{"formula": "4H-SiC", "case": "complex formed by a Be dopant on a Si site and O at an interstitial site (Be_Si–O_i), 4H polytype, charge -1, Cs symmetry, local vibrational mode: the highest of 4, mainly a stretch of C-O", "xc": "DFT (r2SCAN)", "isotope shift of the harmonic wavenumber (¹⁸O in place of ¹⁶O at the defect's O) [cm-1]": -28.3, "isotope shift of the harmonic wavenumber (¹³C in place of ¹²C at a C 1.36 Å from the defect's O) [cm-1]": -28.7}
{"formula": "GaN", "case": "complex formed by a Cd dopant on a Ga site and a Si dopant on a Ga site (Cd_Ga–Si_Ga), charge 0, C1 symmetry, local vibrational mode: the 7th highest of 10 found about its light atoms, mostly of atoms other than the defect's Si, in a phonon gap", "xc": "DFT (r2SCAN)", "remark": "its lab check passed, but had no case like this; the defect has a further local mode, which wasn't calculated", "isotope shift of the harmonic wavenumber (¹⁵N in place of ¹⁴N at an N 1.73 Å from the defect's Si) [cm-1]": -9.8}